DFT results

crystal  method  remark  result  lab value
Ar(100) on top of B6O(10-11), lattice match 3  r2SCAN+rVV10 with HSE06 band edges  -  valence band discontinuity ΔE_v (positive if higher in Ar) -4.44 eV; conduction band discontinuity ΔE_c (positive if higher in Ar) 3.16 eV  -
MoSe2(0001) on top of WSe2(0001)  r2SCAN+rVV10 with HSE06 band edges  -  valence band discontinuity ΔE_v (positive if higher in MoSe2) -0.168 eV; conduction band discontinuity ΔE_c (positive if higher in MoSe2) -0.182 eV  the interface of WSe2 with MoSe2: valence band offset = 0.3 eV (in size, atomically thin van der Waals heterostructure, submicrometer ARPES)
ZnCl2(010) on top of CdTe(110)  r2SCAN+rVV10 with HSE06 band edges  -  valence band discontinuity ΔE_v (positive if higher in ZnCl2) -2.42 eV; conduction band discontinuity ΔE_c (positive if higher in ZnCl2) 1.85 eV  -
Li2O(111) on top of cubic CuI(111)A  r2SCAN+rVV10 with HSE06 band edges  -  valence band discontinuity ΔE_v (positive if higher in Li2O) -0.794 eV; conduction band discontinuity ΔE_c (positive if higher in Li2O) 3.32 eV  -
Fm-3m SrCl2(111) on P21 Te2O5(10-1)  r2SCAN+rVV10 with HSE06 band edges  -  valence band discontinuity ΔE_v (positive if higher in SrCl2) 0.495 eV; conduction band discontinuity ΔE_c (positive if higher in SrCl2) 3.81 eV  -
cubic GaN(100) on top of NaF(100)  r2SCAN+rVV10 with HSE06 band edges  -  valence band discontinuity ΔE_v (positive if higher in GaN) 5.37 eV; conduction band discontinuity ΔE_c (positive if higher in GaN) -0.465 eV  -
NaCl(100) on top of PtP2(100)  r2SCAN+rVV10 with HSE06 band edges  -  valence band discontinuity ΔE_v (positive if higher in NaCl) -2.26 eV; conduction band discontinuity ΔE_c (positive if higher in NaCl) 2.67 eV  -
Si(100) on top of CuBSe2(101)  r2SCAN+rVV10 with HSE06 band edges  -  valence band discontinuity ΔE_v (positive if higher in Si) 0.351 eV; conduction band discontinuity ΔE_c (positive if higher in Si) -0.878 eV  -
tetragonal BaTiO3(110) on top of Bi2Se3(0001)  r2SCAN+rVV10 with HSE06 band edges  -  valence band discontinuity ΔE_v (positive if higher in BaTiO3) -1.07 eV; conduction band discontinuity ΔE_c (positive if higher in BaTiO3) 2.00 eV  -
CaF2(111) on top of PrNbO4(22-1)  r2SCAN+rVV10 with HSE06 band edges  4f levels left out  valence band discontinuity ΔE_v (positive if higher in CaF2) -2.47 eV; conduction band discontinuity ΔE_c (positive if higher in CaF2) 1.78 eV  -
Li3Sb(111) on top of La2O2S(0001)  r2SCAN+rVV10 with HSE06 band edges  -  valence band discontinuity ΔE_v (positive if higher in Li3Sb) 3.02 eV; conduction band discontinuity ΔE_c (positive if higher in Li3Sb) -0.0388 eV  -
ZnSe(100) on top of ZnAl2O4(100), lattice match 2  r2SCAN+rVV10 with HSE06 band edges  -  valence band discontinuity ΔE_v (positive if higher in ZnSe) 2.92 eV; conduction band discontinuity ΔE_c (positive if higher in ZnSe) -0.776 eV  -
CsS(011) on top of perovskite CaSnO3(001)  r2SCAN+rVV10 with HSE06 band edges  -  valence band discontinuity ΔE_v (positive if higher in CsS) 2.39 eV; conduction band discontinuity ΔE_c (positive if higher in CsS) 0.882 eV  -
cubic SrZrO3(100) on top of LiF(100)  r2SCAN+rVV10 with HSE06 band edges  -  valence band discontinuity ΔE_v (positive if higher in SrZrO3) 3.74 eV; conduction band discontinuity ΔE_c (positive if higher in SrZrO3) -3.26 eV  -
SrCl2(111) on top of Mg2Sn(111)  r2SCAN+rVV10 with HSE06 band edges  -  valence band discontinuity ΔE_v (positive if higher in SrCl2) -5.44 eV; conduction band discontinuity ΔE_c (positive if higher in SrCl2) 1.16 eV  -
F-43m ZnS(110) on F-43m BAs(110)  r2SCAN+rVV10 with HSE06 band edges  -  valence band discontinuity ΔE_v (positive if higher in ZnS) -1.63 eV; conduction band discontinuity ΔE_c (positive if higher in ZnS) 0.0161 eV  -
CaTe(100) on top of SrS2(100), lattice match 2  r2SCAN+rVV10 with HSE06 band edges  -  valence band discontinuity ΔE_v (positive if higher in CaTe) 0.0176 eV; conduction band discontinuity ΔE_c (positive if higher in CaTe) -0.334 eV  -
NaBr(100) on top of CdSnAs2(100)  r2SCAN+rVV10 with HSE06 band edges  -  valence band discontinuity ΔE_v (positive if higher in NaBr) -2.00 eV; conduction band discontinuity ΔE_c (positive if higher in NaBr) 3.15 eV  -
PbS(100) on top of Ba2ZnN2(001)  r2SCAN+rVV10 with HSE06 band edges  -  valence band discontinuity ΔE_v (positive if higher in PbS) 0.548 eV; conduction band discontinuity ΔE_c (positive if higher in PbS) -0.192 eV  -
AgCl(100) on top of Sr2Ta2O7(010)  r2SCAN+rVV10 with HSE06 band edges  -  valence band discontinuity ΔE_v (positive if higher in AgCl) 1.25 eV; conduction band discontinuity ΔE_c (positive if higher in AgCl) -0.746 eV  -
orthorhombic SrZrO3(010) on top of KNbO3(100)  r2SCAN+rVV10 with HSE06 band edges  -  valence band discontinuity ΔE_v (positive if higher in SrZrO3) 0.626 eV; conduction band discontinuity ΔE_c (positive if higher in SrZrO3) 2.64 eV  -
GaAs(110) on top of WSe2(0001)  r2SCAN+rVV10 with HSE06 band edges  -  valence band discontinuity ΔE_v (positive if higher in GaAs) -0.0676 eV; conduction band discontinuity ΔE_c (positive if higher in GaAs) -0.177 eV  -
MnF2(100) on top of SrTiO3(110)  r2SCAN+rVV10 with HSE06 band edges  -  valence band discontinuity ΔE_v (positive if higher in MnF2) 0.126 eV; conduction band discontinuity ΔE_c (positive if higher in MnF2) 1.61 eV  -
MgCl2(0001) on top of Ca2Sn(001)  r2SCAN+rVV10 with HSE06 band edges  -  valence band discontinuity ΔE_v (positive if higher in MgCl2) -6.86 eV; conduction band discontinuity ΔE_c (positive if higher in MgCl2) -0.234 eV  -